Calculated properties

* tetragonal Mg5InAl2 in I4/mcm: r2SCAN mean Bader basin volume V_Bader of Mg 8.9 Å3, mean Bader basin volume V_Bader of In 51.7 Å3, mean Bader basin volume V_Bader of Al 39.3 Å3
* hexagonal Pd2InGa in P6_3/mmc: r2SCAN mean Bader basin volume V_Bader of Pd 18.4 Å3, mean Bader basin volume V_Bader of In 18.1 Å3, mean Bader basin volume V_Bader of Ga 13.7 Å3
* PtAu2Zn4 in Cmmm: r2SCAN mean Bader basin volume V_Bader of Pt 21.1 Å3, mean Bader basin volume V_Bader of Au 20.6 Å3, mean Bader basin volume V_Bader of Zn 12.9 Å3
* monoclinic Pd6Pt3Ga in P2_1/m: r2SCAN mean Bader basin volume V_Bader of Pd 14.6 Å3, mean Bader basin volume V_Bader of Pt 16.7 Å3, mean Bader basin volume V_Bader of Ga 11.0 Å3
* cubic HfCo3B in Pm-3m: r2SCAN mean Bader basin volume V_Bader of Hf 12.6 Å3, mean Bader basin volume V_Bader of Co 12.2 Å3, mean Bader basin volume V_Bader of B 7.3 Å3
* hexagonal NbCoB4 in P6/mmm: r2SCAN mean Bader basin volume V_Bader of Nb 11.0 Å3, mean Bader basin volume V_Bader of Co 8.4 Å3, mean Bader basin volume V_Bader of B 7.4 Å3
* trigonal Ba2Cu2AlF11 in P3_2: r2SCAN+U mean Bader basin volume V_Bader of Ba 23.5 Å3, mean Bader basin volume V_Bader of Cu 9.5 Å3, mean Bader basin volume V_Bader of Al 3.0 Å3, mean Bader basin volume V_Bader of F 13.4 Å3
* AgHgUBr6 in P-31c: r2SCAN+rVV10 mean Bader basin volume V_Bader of Ag 19.4 Å3, mean Bader basin volume V_Bader of Hg 22.7 Å3, mean Bader basin volume V_Bader of U 21.8 Å3, mean Bader basin volume V_Bader of Br 35.4 Å3
* triclinic C12H12BiBr3N2 in P-1: r2SCAN+rVV10 mean Bader basin volume V_Bader of N 15.2 Å3, mean Bader basin volume V_Bader of H 6.4 Å3, mean Bader basin volume V_Bader of C 10.6 Å3, mean Bader basin volume V_Bader of Bi 21.6 Å3, mean Bader basin volume V_Bader of Br 40.2 Å3
* tetragonal Ni8In2Bi in P4/mmm: r2SCAN mean Bader basin volume V_Bader of Ni 12.6 Å3, mean Bader basin volume V_Bader of In 14.0 Å3, mean Bader basin volume V_Bader of Bi 23.0 Å3
* hexagonal MnNiSi in P-62m: r2SCAN mean Bader basin volume V_Bader of Mn 10.7 Å3, mean Bader basin volume V_Bader of Ni 12.3 Å3, mean Bader basin volume V_Bader of Si 13.1 Å3
* monoclinic LiCuZrSe3 in P2_1/m: r2SCAN mean Bader basin volume V_Bader of Li 4.4 Å3, mean Bader basin volume V_Bader of Cu 13.2 Å3, mean Bader basin volume V_Bader of Zr 13.3 Å3, mean Bader basin volume V_Bader of Se 31.7 Å3
* hexagonal Y3RhPd2In3 in P-62m: r2SCAN mean Bader basin volume V_Bader of Y 16.0 Å3, mean Bader basin volume V_Bader of Rh 22.8 Å3, mean Bader basin volume V_Bader of Pd 27.0 Å3, mean Bader basin volume V_Bader of In 23.2 Å3
* cubic TiNi10B3 in Fm-3m: r2SCAN mean Bader basin volume V_Bader of Ti 9.2 Å3, mean Bader basin volume V_Bader of Ni 10.8 Å3, mean Bader basin volume V_Bader of B 7.2 Å3
* C10H5Cl4NS2 in P21: r2SCAN+rVV10 mean Bader basin volume V_Bader of C 10.0 Å3, mean Bader basin volume V_Bader of H 6.3 Å3, mean Bader basin volume V_Bader of N 15.2 Å3, mean Bader basin volume V_Bader of S 24.5 Å3, mean Bader basin volume V_Bader of Cl 29.4 Å3
* orthorhombic La5Pb4 in Pnma: r2SCAN mean Bader basin volume V_Bader of La 26.9 Å3, mean Bader basin volume V_Bader of Pb 44.6 Å3
* monoclinic Ag2Au2Zn in C2/c: r2SCAN mean Bader basin volume V_Bader of Ag 16.1 Å3, mean Bader basin volume V_Bader of Au 19.6 Å3, mean Bader basin volume V_Bader of Zn 12.5 Å3
* orthorhombic CsLiY2S4 in Cmcm: r2SCAN+rVV10 mean Bader basin volume V_Bader of Cs 33.3 Å3, mean Bader basin volume V_Bader of Li 3.2 Å3, mean Bader basin volume V_Bader of Y 14.9 Å3, mean Bader basin volume V_Bader of S 32.4 Å3
* orthorhombic Nb2Ru5Ir in Pbam: r2SCAN mean Bader basin volume V_Bader of Nb 11.8 Å3, mean Bader basin volume V_Bader of Ru 15.1 Å3, mean Bader basin volume V_Bader of Ir 17.3 Å3
* monoclinic Cs3RuF6 in C2/m: r2SCAN mean Bader basin volume V_Bader of Cs 35.4 Å3, mean Bader basin volume V_Bader of Ru 12.2 Å3, mean Bader basin volume V_Bader of F 16.1 Å3
* ordered inverse spinel Zn2TiO4: r2SCAN mean Bader basin volume V_Bader of Zn 9.6 Å3, mean Bader basin volume V_Bader of Ti 6.8 Å3, mean Bader basin volume V_Bader of O 12.3 Å3
* orthorhombic Sc3Pd4Sn4 in Immm: r2SCAN mean Bader basin volume V_Bader of Sc 12.7 Å3, mean Bader basin volume V_Bader of Pd 21.1 Å3, mean Bader basin volume V_Bader of Sn 24.7 Å3
* tetragonal CrRhIr6 in P4/mmm: r2SCAN mean Bader basin volume V_Bader of Cr 8.7 Å3, mean Bader basin volume V_Bader of Rh 12.7 Å3, mean Bader basin volume V_Bader of Ir 15.0 Å3
* orthorhombic BaNi2S3 in Cmcm: r2SCAN mean Bader basin volume V_Bader of Ba 26.5 Å3, mean Bader basin volume V_Bader of Ni 11.5 Å3, mean Bader basin volume V_Bader of S 25.2 Å3